Computed values

Within DFT-r2SCAN, the (100) surface plane of N₄OTi₈ (space group P-4m2) (Ti₄ON₂-terminated, with Ti₄N₂ beneath) is found to have a vacuum work function of 2.88 eV. Within DFT-r2SCAN, the (311) surface plane of BNbRu (space group Pmma) (RuB-terminated, with 2 B beneath) is found to have a vacuum work function of 4.48 eV. The (001) surface plane of GaLaPt (space group Pnma) (La-terminated, with Pt beneath) was studied in DFT-r2SCAN, where its vacuum work function equals 2.75 eV. Within DFT-r2SCAN, the (100) surface plane of Mg₅Pd₆Zr (space group Immm) (Mg5Pd6Zr-terminated, with Mg5Pd6Zr beneath) is found to have a vacuum work function of 4.08 eV.